[r2SCAN+rVV10 shifted to the HSE06 gap] Na2In2SnSe6 (C2/m): refractive index at 589 nm (perpendicular to the ab plane) = 2.70, refractive index at 589 nm (along b) = 3.06, refractive index at 589 nm (along a) = 3.08
[r2SCAN+rVV10 shifted to the HSE06 gap] Na2LiTaSe4 (P-42m, tetragonal): refractive index at 589 nm (across c) = 1.94, refractive index at 589 nm (along c) = 1.98
[r2SCAN shifted to the HSE06 gap] RbY(SeO4)2 (P-3m1): refractive index at 589 nm (across c) = 1.60, refractive index at 589 nm (along c) = 1.63
[r2SCAN+rVV10 shifted to the HSE06 gap] LiSr2CeTe4 (P2/m, monoclinic): refractive index at 589 nm (at 49° from a) = 2.60, refractive index at 589 nm (along b) = 2.64, refractive index at 589 nm (at 30° from c) = 2.70
[r2SCAN+rVV10 shifted to the HSE06 gap] C3H3N3S3 (P-1, triclinic): refractive index at 589 nm (at 24° from b) = 1.70, refractive index at 589 nm (at 50° from a) = 2.40, refractive index at 589 nm (at 36° from c) = 2.48
[r2SCAN+U shifted to the HSE06 gap] Mg14ZnVO16 (Pmmm): refractive index at 589 nm (along a) = 1.78, refractive index at 589 nm (along b) = 1.76, refractive index at 589 nm (along c) = 1.77
[r2SCAN shifted to the HSE06 gap] Li3Rh2IrO6 (C2/m, monoclinic): refractive index at 589 nm (perpendicular to the ab plane) = 2.27, refractive index at 589 nm (along b) = 2.68, refractive index at 589 nm (along a) = 2.68
[r2SCAN+U+rVV10 shifted to the HSE06 gap] Tl3V2Cl7 (Cmmm, orthorhombic): refractive index at 589 nm (along a) = 2.10, refractive index at 589 nm (along b) = 2.10, refractive index at 589 nm (along c) = 2.12
[r2SCAN shifted to the HSE06 gap + SOC] Bi2Cu2HfO4S2 (I4/mmm, tetragonal): refractive index at 589 nm (across c) = 4.07, refractive index at 589 nm (along c) = 3.71
[r2SCAN shifted to the HSE06 gap] RaGd2PtO5 (P4/mbm, tetragonal): refractive index at 589 nm (across c) = 2.26, refractive index at 589 nm (along c) = 2.32
[r2SCAN shifted to the HSE06 gap] LiIrF5 (C2/c, monoclinic): refractive index at 589 nm (at 3° from a) = 1.74, refractive index at 589 nm (along b) = 1.74, refractive index at 589 nm (nearly perpendicular to the ab plane) = 1.77
[r2SCAN shifted to the HSE06 gap] HgCo(SCN)4 (mercury(II) tetrathiocyanatocobaltate(II)) (I-4, tetragonal): refractive index at 589 nm (across c) = 2.13, refractive index at 589 nm (along c) = 1.90
[r2SCAN+rVV10 shifted to the HSE06 gap] C8H14N4O (P-1, triclinic): refractive index at 589 nm (at 43° from a) = 1.52, refractive index at 589 nm (at 48° from a) = 1.70, refractive index at 589 nm (at 24° from b) = 1.96
[r2SCAN shifted to the HSE06 gap] RbNa8Ga3P6 (Pnma, orthorhombic): refractive index at 589 nm (along a) = 3.34, refractive index at 589 nm (along b) = 2.41, refractive index at 589 nm (along c) = 3.47
[r2SCAN+rVV10 shifted to the HSE06 gap] RbAuSeS2 (C2/c): refractive index at 589 nm (at 18° from c) = 2.41, refractive index at 589 nm (along b) = 2.49, refractive index at 589 nm (at 35° from a) = 2.99
[r2SCAN+U shifted to the HSE06 gap] NaMnBrF2 (P21/m, monoclinic): refractive index at 589 nm (along b) = 1.65, refractive index at 589 nm (at 51° from c) = 1.66, refractive index at 589 nm (at 37° from a) = 1.70
[r2SCAN+rVV10 shifted to the HSE06 gap] C9H6BrNO2 (P21/c, monoclinic): refractive index at 589 nm (at 4° from a) = 1.54, refractive index at 589 nm (along b) = 2.00, refractive index at 589 nm (nearly perpendicular to the ab plane) = 2.14
[r2SCAN+U shifted to the HSE06 gap] LaMn2CmO6 (Pmc21, orthorhombic): refractive index at 589 nm (along a) = 2.47, refractive index at 589 nm (along b) = 2.72, refractive index at 589 nm (along c) = 2.62
[r2SCAN+rVV10 shifted to the HSE06 gap] CeSe2Cl2 (C2/m): refractive index at 589 nm (at 56° from a) = 2.40, refractive index at 589 nm (along b) = 2.91, refractive index at 589 nm (at 33° from c) = 2.60
[r2SCAN shifted to the HSE06 gap] K2IrF6 (P-3m1): refractive index at 589 nm (across c) = 1.68, refractive index at 589 nm (along c) = 1.58
[r2SCAN shifted to the HSE06 gap] Mg3(OH)2F4 (Pnnm, orthorhombic): refractive index at 589 nm (along a) = 1.45, refractive index at 589 nm (along b) = 1.44, refractive index at 589 nm (along c) = 1.44
[r2SCAN shifted to the HSE06 gap] BaNd2PtO5 (P4/mbm, tetragonal): refractive index at 589 nm (across c) = 2.27, refractive index at 589 nm (along c) = 2.31
[r2SCAN+rVV10 shifted to the HSE06 gap] K3Ce2AcSe6 (C2/m): refractive index at 589 nm (perpendicular to the ab plane) = 2.02, refractive index at 589 nm (along b) = 2.13, refractive index at 589 nm (along a) = 2.13
[r2SCAN+rVV10 shifted to the HSE06 gap] Rb4SnGeSe6 (P1, triclinic): refractive index at 589 nm (at 14° from a) = 2.14, refractive index at 589 nm (at 32° from c) = 2.27, refractive index at 589 nm (nearly perpendicular to the ac plane) = 2.27